{"formula": "W incorporated on an interfacial Al lattice site in a commensurate Al3Sc(111)/Ti(0001) heterostructure", "case": "one solute per 0.87 nm² of interface, lattice-matched at 1:4 surface cells with a 0° twist, mismatch strain of -1.6% and -1.6% taken up by Ti", "xc": "r2SCAN", "remark": "this method missed its lab check; an idealized interface, with no sites tried inside the Ti; the conductor would break within itself first", "solute-induced change in the work of separation per solute atom in the Rice-Wang model, solute on the Ti side after fracture (negative = embrittling) [eV]": 2.63, "solute-induced change in work of separation, with the solute on the Ti side after fracture [J/m2]": 0.49}
{"formula": "bare Ir(111) surface", "case": "C atom (in C4H12N2Ti; bonded to 3 H and N; one of 4 alike) of the adsorbed product of the step Ti(NMe2)3* → Ti(NMe2)2* + NMe2* (earlier: Ti(NMe2)4 dissociates at its bond to NMe2), 0.98 nm⁻² coverage", "xc": "PBEsol ΔSCF on r²SCAN+rVV10 geometries", "remark": "not checked against measurements; the product may have lower forms", "core-level C 1s binding-energy shift (relative to C bonded to 3 H and N in gaseous Ti(NMe2)4, a mean over 8 such atoms, after adding the adsorbate-free surface's work function) [eV]": 0.09}
{"formula": "gaseous ZrH(vinyl)3⁺", "case": "doublet, rearranged, cation of: hydridotrivinylzirconium", "xc": "ωB97X-D3(BJ)", "shortest zirconium–hydrogen distance [Å]": 1.832, "shortest zirconium–carbon distance [Å]": 2.115}
{"formula": "the reaction CH3OH* → CH3* + OH* on Mo(110) precovered with 8.0 O per nm²", "case": "1.12 nm² cell", "xc": "RPBE//rev-vdW-DF2", "remark": "any barrier to entering the layer is left out", "transition-state energy referenced to the vapor-phase reactant [eV]": 0.97}
{"formula": "Nb4N3", "sg": "I4/mmm", "case": "Zn migration by the interstitial mechanism", "xc": "r2SCAN", "net atomic charge of Zn from Bader analysis, lowest-energy state [e]": -0.89, "μ(Zn) in the lowest-energy state [μB]": 0, "defect-induced volume change upon relaxation, lowest-energy state [Å3]": 12.5, "d_min(Zn-Nb) in the lowest-energy configuration [Å]": 2.36}
{"formula": "bixbyite Y2O3", "case": "Hf-for-Y substitution next to an interstitial H atom (Hf_{Y}–H_{i}), charge 0, on the Y site with 6 O at 2.28 Å, atom: Hf with 6 O at 2.06 to 2.14 Å, part of the defect", "xc": "HSE06 ΔSCF on r²SCAN geometries", "remark": "such values missed their lab check, which had only other elements; the frozen core may make Hf's shifts 10 to 20% too large", "Hf 4f core-level binding energy shift relative to substitutional Hf on the Y site in charge state +1 [eV]": -0.30}
{"formula": "alpha-quartz SiO2", "sg": "P3_221", "case": "Mg-for-Si substitution next to an interstitial Na atom (Mg_{Si}–Na_{i}), energetically preferred configuration in each charge state", "xc": "HSE06", "remark": "not checked against measurements", "minimum eigenvalue of the elastic dipole tensor P(q = -1), electron chemical potential at the VBM (positive for a defect that expands the host) [eV]": 2.4, "elastic dipole tensor, middle principal component, q = -1, EF at VBM, positive if the defect expands the lattice [eV]": 3.9, "most positive principal value of the elastic dipole tensor for charge state -1, Fermi level pinned at the VBM (positive for an expansive defect) [eV]": 13.7}
{"formula": "H-Ge(111) surface with each top Ge atom singly terminated", "case": "etch step (*Ge)SiH2F + HCl(g) → *GeH + SiH2ClF(g) (HCl breaking the last Si-Ge back bond), computational cell spanning 1.25 nm² in the surface plane", "xc": "r²SCAN+rVV10", "remark": "not checked against measurements", "reactant adsorption energy (negative if bound) [eV]": -0.22, "E(separated products) − E(separated reactants) [eV]": -0.69, "reaction energy ΔEr (free reactants to adsorbed products, desorption excluded) [eV]": -0.88, "E_des of the gaseous product [eV]": 0.19}
{"formula": "Al_4 cluster on monolayer MoTe2", "case": "no reaction with the surface", "xc": "PBEsol", "remark": "the same calculation in r2SCAN+rVV10 missed its lab check", "total energy difference, heaped or upright configuration minus flat-lying configuration [eV]": 0.43}
{"formula": "ZB GaAs", "case": "Sn-for-Ga substitution next to a vacant Ga site (Sn_{Ga}–Va_{Ga}), spin state with total moment 2 μB for defect charge 0 and 1 μB for defect charge -1", "xc": "HSE06", "remark": "the carrier changes its orbital on the way; from an extrapolated curve; such barriers missed their lab check, and real ones can be far lower", "classical barrier to electron trapping by the defect in charge state 0, from configuration-coordinate curves [eV]": 1.27, "classical barrier for hole capture at charge state -1 (configuration-coordinate diagram) [eV]": 0.10}
{"formula": "amorphous Si3N4 bearing fluorine and NH in a rearranged geometry", "case": "one impact of a neutral 25 eV H atom, incident along the surface normal, on a trajectory passing 1.77 Å from the H atom 0.7 Å above the top and 1.30 Å from the N atom at the top, substrate at 0 K, at the moment of maximum force on the projectile", "xc": "r²SCAN molecular dynamics", "remark": "the total energy wasn't well conserved; one trajectory, not a mean; a learned potential made the glass", "projectile's kinetic energy [eV]": 9.16}
{"formula": "a-InGaO (In:Ga = 2:1)", "case": "O atom (neighbours Ga at 1.88 Å (which has 4 O), In at 2.22 Å (5 O), In at 2.26 Å (5 O); 3.93 Å from the defect) at an O vacancy holding one H (charge +1; as H on metal; the missing O was bonded to 4 In; nearest metals In at 2.0 Å, In at 2.3 Å, In at 2.4 Å, In at 2.5 Å and In at 3.3 Å)", "xc": "r²SCAN ΔSCF", "remark": "not checked against measurements; a learned potential made the glass; includes a lasting rearrangement of the glass; without the cell's charged background, about 0.2 eV higher per unit of positive charge", "ΔEB(O 1s) with respect to the pristine-film O average [eV]": -0.30}